First-principles data

r2SCAN+rVV10 predicts that wurtzite AlN with Be on 18.8% of the cation sites and compensating vacancies on 6.25% of the N sites (stress-free, one quasi-random Al39Be9N45 cell, single domain) (remark: not checked against measurements) has an e33 of 1.39 C m⁻², an e31 of -0.50 C m⁻², an e15 of -0.24 C m⁻² and an effective e31 of a clamped film of -0.94 C m⁻².

r²SCAN predicts that polar o-HfO2 with 12.5% of the cations replaced by Ce ((111)-oriented film, ε = -2% (biaxial), one Hf28Ce4O64 special quasirandom structure, monodomain, x1 along the long cell axis, x3 along P referenced to fluorite) (remark: not checked against measurements) has an e33 of -1.66 C m⁻², an e31 of -1.36 C m⁻², an e32 of -1.41 C m⁻², an e15 of -0.12 C m⁻² and an e24 of 0.72 C m⁻².

GGA-PBEsol gives wurtzite Al0.67Sc0.33N:Zn (12.5% of cation sites) with compensating N vacancies (4.17% of N sites) (single-domain, fully relaxed Al26Sc16Zn6N46 supercell, one special quasi-random structure) (remark: not checked against measurements) an e33 of 2.64 C m⁻², an e31 of -0.61 C m⁻², an e15 of -0.24 C m⁻² and an effective e31 of a clamped film of -2.51 C m⁻².

DFT-LDA predicts that ZrO2:Cr (Pca2₁, 12.5% cation-site substitution, 3.12% of O sites vacant for charge balance) (unstressed, one Zr28Cr4O62 special quasi-random structure, single-domain, long axis labelled 1, positive 3 along the polarization relative to the fluorite parent phase) (remark: not checked against measurements) has an e33 of -1.21 C m⁻², an e31 of -0.51 C m⁻², an e32 of -1.37 C m⁻², an e15 of 0.01 C m⁻² and an e24 of 0.73 C m⁻².

GGA-PBEsol gives Mg and Ta co-doped wurtzite AlN (25% and 12.5% of cation sites, respectively) (single-domain, fully relaxed Al30Mg12Ta6N48 supercell, one special quasi-random structure) (remark: not checked against measurements) an e33 of 2.15 C m⁻², an e31 of -0.59 C m⁻², an e15 of -0.29 C m⁻² and an effective e31 of a clamped film of -1.72 C m⁻².

GGA-PBEsol predicts that HfO2:Ba (Pca2₁, 3.12% cation-site substitution, 1.56% of O sites vacant for charge balance) ((111)-oriented film, ε = +2% (biaxial), one Hf31BaO63 special quasirandom structure, monodomain, x1 along the long cell axis, x3 along P referenced to fluorite) (remark: not checked against measurements) has an e33 of -1.40 C m⁻², an e31 of -2.48 C m⁻², an e32 of -1.75 C m⁻², an e15 of -0.50 C m⁻² and an e24 of 0.51 C m⁻².

HSE gives ZrO2:Dy (Pca2₁, 18.8% cation-site substitution, 4.69% of O sites vacant for charge balance) (unstressed, one Zr26Dy6O61 special quasi-random structure, single-domain, long axis labelled 1, positive 3 along the polarization relative to the fluorite parent phase) (remark: not checked against measurements; the polar phase is strongly distorted; a more distorted form of the stress-free polar phase is lower) an e33 of -0.03 C m⁻², an e31 of 0.16 C m⁻², an e32 of -0.31 C m⁻², an e15 of 0.16 C m⁻² and an e24 of 0.73 C m⁻².

GGA-PBEsol gives wz-GaN with a cation-site Sc concentration of 41.7% ((0001)-oriented film at -2% biaxial strain, single Ga28Sc20N48 special quasirandom structure, monodomain) (remark: not checked against measurements) an e33 of 1.19 C m⁻², an e31 of -0.61 C m⁻², an e15 of -0.36 C m⁻² and an effective e31 of a clamped film of -1.25 C m⁻².

r²SCAN gives B and Y co-doped wurtzite AlN (8.33% and 8.33% of cation sites, respectively) (single-domain, fully relaxed Al40B4Y4N48 supercell, one special quasi-random structure) (remark: not checked against measurements) an e33 of 1.67 C m⁻², an e31 of -0.46 C m⁻², an e15 of -0.31 C m⁻² and an effective e31 of a clamped film of -1.06 C m⁻².

r²SCAN gives ZrO2:Ba (Pca2₁, 3.12% cation-site substitution, 1.56% of O sites vacant for charge balance) ((111)-oriented film, ε = -1% (biaxial), one Zr31BaO63 special quasirandom structure, monodomain, x1 along the long cell axis, x3 along P referenced to fluorite) (remark: not checked against measurements) an e33 of -1.66 C m⁻², an e31 of -1.64 C m⁻², an e32 of -2.11 C m⁻², an e15 of -0.26 C m⁻² and an e24 of 0.66 C m⁻².

GGA-PBEsol predicts that polar orthorhombic (Pca21) HfO2 with Gd on 6.25% of the cation sites, Sc on 6.25% of the cation sites and compensating vacancies on 3.12% of the O sites (stress-free, one quasi-random Hf28Gd2Sc2O62 cell, single domain, axis 1 the long one and 3 along the polarization as counted from fluorite) (remark: not checked against measurements) has an e33 of -1.08 C m⁻², an e31 of -0.94 C m⁻², an e32 of -1.21 C m⁻², an e15 of -0.06 C m⁻² and an e24 of 0.62 C m⁻².

HSE gives Li and V co-doped wurtzite AlN (16.7% and 16.7% of cation sites, respectively) (single-domain, fully relaxed Al32Li8V8N48 supercell, one special quasi-random structure) (remark: not checked against measurements; only r2SCAN+rVV10 found the lowest electronic state) an e33 of 2.48 C m⁻², an e31 of -0.32 C m⁻², an e15 of -0.28 C m⁻² and an effective e31 of a clamped film of -1.67 C m⁻².